Computed values

Calculations on the gas-phase reaction GeCl2(SMe2) → GeCl2 + Me2S with ωB97M(2)//PBE0-D3(BJ) (remark: not checked against measurements) yield a bond dissociation enthalpy, ΔH_298 of 76.1 kJ/mol.
With r²SCAN-D4//PBE0-D3(BJ), we obtain for the gas-phase reaction AlCl2(NMe2) → AlCl2 + NMe2 (remark: not checked against measurements) a bond dissociation enthalpy, ΔH_298 of 359.4 kJ/mol.
Calculations on the gas-phase reaction Rh(allyl)(CO)2 → Rh(CO)2 + allyl with PBE0-D3(BJ) (remark: not checked against measurements) yield a bond dissociation enthalpy, ΔH_298 of 311.3 kJ/mol and a ΔS of reaction at T = 298 K and p = 1 bar of 193 J/(mol K).
Calculations on the gas-phase reaction CuCl(PH3) → CuCl + PH3 with CCSD(T)//PBE0-D3(BJ) yield a bond dissociation enthalpy, ΔH_298 of 178.1 kJ/mol.
Calculations on the gas-phase reaction Hf(NMe2)4(C2H4) → Hf(NMe2)4 + C2H4 with ωB97M(2)//PBE0-D3(BJ) (remark: not checked against measurements; a ligand is only loosely held) yield a bond dissociation enthalpy, ΔH_298 of 11.6 kJ/mol.
With ωB97M-V//PBE0-D3(BJ), we obtain for the gas-phase reaction HfH4 → HfH3 + H (remark: not checked against measurements) a bond dissociation enthalpy, ΔH_298 of 333.1 kJ/mol, a Gibbs free energy of reaction at 298 K and 1 bar of 296 kJ/mol, a Gibbs free energy of reaction at 500 K and 1 bar of 270 kJ/mol and a Gibbs free energy of reaction at 700 K and 1 bar of 244 kJ/mol.
Calculations on the gas-phase reaction MoI → Mo + I with r²SCAN-D4//PBE0-D3(BJ) yield a bond dissociation enthalpy, ΔH_298 of 243.8 kJ/mol.
Calculations on the gas-phase reaction Nb(iPr)Cl4 → NbCl4 + iPr with PBE0-D3(BJ) (remark: not checked against measurements) yield a bond dissociation enthalpy, ΔH_298 of 133.3 kJ/mol and a ΔS of reaction at T = 298 K and p = 1 bar of 191 J/(mol K).
Calculations on the gas-phase reaction Si(NH2)(NMe2)3 → Si(NH2)(NMe2)2 + NMe2 with PBE0-D3(BJ) (remark: not checked against measurements) yield a bond dissociation enthalpy, ΔH_298 of 390.4 kJ/mol and a ΔS of reaction at T = 298 K and p = 1 bar of 216 J/(mol K).
Calculations on the gas-phase reaction Nb(iPr)F4 → NbF4 + iPr with PBE0-D3(BJ) (remark: not checked against measurements) yield a bond dissociation enthalpy, ΔH_298 of 198.3 kJ/mol and a ΔS of reaction at T = 298 K and p = 1 bar of 185 J/(mol K).
Calculations on the gas-phase reaction PH2Me → PH2 + Me with r²SCAN-D4//PBE0-D3(BJ) yield a bond dissociation enthalpy, ΔH_298 of 274.9 kJ/mol.
Calculations on the gas-phase reaction Sn(tBu)(NMe2)3 → Sn(NMe2)3 + tBu with ωB97M-V//PBE0-D3(BJ) yield a bond dissociation enthalpy, ΔH_298 of 224.5 kJ/mol, a Gibbs free energy of reaction at 298 K and 1 bar of 164 kJ/mol, a Gibbs free energy of reaction at 500 K and 1 bar of 121 kJ/mol and a Gibbs free energy of reaction at 700 K and 1 bar of 79 kJ/mol.
Calculations on the gas-phase reaction SnMe(OMe)3 → SnMe(OMe)2 + OMe with PBE0-D3(BJ) (remark: not checked against measurements) yield a bond dissociation enthalpy, ΔH_298 of 299.4 kJ/mol and a ΔS of reaction at T = 298 K and p = 1 bar of 190 J/(mol K).
Calculations on the gas-phase reaction MgCp2(py) → MgCp2 + pyridine (py: pyridine) with CCSD(T)//PBE0-D3(BJ) (remark: not checked against measurements) yield a bond dissociation enthalpy, ΔH_298 of 40.2 kJ/mol.
With CCSD(T)//PBE0-D3(BJ), we obtain for the gas-phase reaction SeCl(NEtMe) → SeCl + NEtMe (remark: not checked against measurements) a bond dissociation enthalpy, ΔH_298 of 234.2 kJ/mol.
Calculations on the gas-phase reaction MoCl4(NH2) → MoCl4 + NH2 with CCSD(T)//PBE0-D3(BJ) (remark: not checked against measurements) yield a bond dissociation enthalpy, ΔH_298 of 218.5 kJ/mol.
Calculations on the gas-phase reaction AlMe2(OH) → AlMe2 + OH with CCSD(T)//PBE0-D3(BJ) (remark: not checked against measurements) yield a bond dissociation enthalpy, ΔH_298 of 549.0 kJ/mol.
With r²SCAN-D4//PBE0-D3(BJ), we obtain for the gas-phase reaction As(OH) → As + OH (remark: not checked against measurements) a bond dissociation enthalpy, ΔH_298 of 318.3 kJ/mol.
With r²SCAN-D4//PBE0-D3(BJ), we obtain for the gas-phase reaction SiF3(NEtMe) → SiF3 + NEtMe (remark: not checked against measurements) a bond dissociation enthalpy, ΔH_298 of 404.5 kJ/mol.
With r²SCAN-D4//PBE0-D3(BJ), we obtain for the gas-phase reaction Pd(CO)2 → Pd(CO) + CO (remark: not checked against measurements) a bond dissociation enthalpy, ΔH_298 of 163.2 kJ/mol.
With ωB97M(2)//PBE0-D3(BJ), we obtain for the gas-phase reaction Sn(SiCl3)Cl3 → SnCl3 + SiCl3 a bond dissociation enthalpy, ΔH_298 of 260.3 kJ/mol.
Calculations on the gas-phase reaction SeH2 → SeH + H with PBE0-D3(BJ) yield a bond dissociation enthalpy, ΔH_298 of 319.9 kJ/mol and a ΔS of reaction at T = 298 K and p = 1 bar of 100 J/(mol K).
With r²SCAN-D4//PBE0-D3(BJ), we obtain for the gas-phase reaction ZnEt2(NMe3) → ZnEt2 + NMe3 (remark: not checked against measurements) a bond dissociation enthalpy, ΔH_298 of 42.4 kJ/mol.
Calculations on the gas-phase reaction Si(NMe2)3(acac) → Si(NMe2)3 + acac (acac: acetylacetonato) with ωB97M-V//PBE0-D3(BJ) (remark: not checked against measurements) yield a bond dissociation enthalpy, ΔH_298 of 433.5 kJ/mol, a Gibbs free energy of reaction at 298 K and 1 bar of 369 kJ/mol, a Gibbs free energy of reaction at 500 K and 1 bar of 323 kJ/mol and a Gibbs free energy of reaction at 700 K and 1 bar of 278 kJ/mol.
With ωB97M(2)//PBE0-D3(BJ), we obtain for the gas-phase reaction WO2(NH2)2 → WO2(NH2) + NH2 (remark: not checked against measurements) a bond dissociation enthalpy, ΔH_298 of 418.7 kJ/mol.
Calculations on the gas-phase reaction AlMeF2 → AlMeF + F with CCSD(T)//PBE0-D3(BJ) (remark: not checked against measurements) yield a bond dissociation enthalpy, ΔH_298 of 663.9 kJ/mol.
With ωB97M(2)//PBE0-D3(BJ), we obtain for the gas-phase reaction Rh(thd)(CO)2 → Rh(thd)(CO) + CO (thd: 2,2,6,6-tetramethyl-3,5-heptanedionato) (remark: not checked against measurements) a bond dissociation enthalpy, ΔH_298 of 224.2 kJ/mol.
Calculations on the gas-phase reaction Zr(NMe2)3(Me-amd) → Zr(NMe2)3 + Me-amd (Me-amd: N,N'-dimethylacetamidinato) with PBE0-D3(BJ) (remark: not checked against measurements) yield a bond dissociation enthalpy, ΔH_298 of 426.7 kJ/mol and a ΔS of reaction at T = 298 K and p = 1 bar of 189 J/(mol K).
With ωB97M(2)//PBE0-D3(BJ), we obtain for the gas-phase reaction YCl2(NHMe) → YCl2 + NHMe (remark: not checked against measurements) a bond dissociation enthalpy, ΔH_298 of 386.5 kJ/mol.
With r²SCAN-D4//PBE0-D3(BJ), we obtain for the gas-phase reaction InMe2(NSi2H6) → InMe2 + NSi2H6 (NSi2H6: disilylamido) (remark: not checked against measurements) a bond dissociation enthalpy, ΔH_298 of 334.5 kJ/mol.
Calculations on the gas-phase reaction TeMe(OtBu) → TeMe + OtBu with ωB97M-V//PBE0-D3(BJ) (remark: not checked against measurements; spin-orbit coupling is treated only roughly) yield a bond dissociation enthalpy, ΔH_298 of 211.5 kJ/mol, a Gibbs free energy of reaction at 298 K and 1 bar of 162 kJ/mol, a Gibbs free energy of reaction at 500 K and 1 bar of 127 kJ/mol and a Gibbs free energy of reaction at 700 K and 1 bar of 92 kJ/mol.
Calculations on the gas-phase reaction Nb(O)Et3 → Nb(O)Et2 + Et with r²SCAN-D4//PBE0-D3(BJ) (remark: not checked against measurements) yield a bond dissociation enthalpy, ΔH_298 of 240.3 kJ/mol.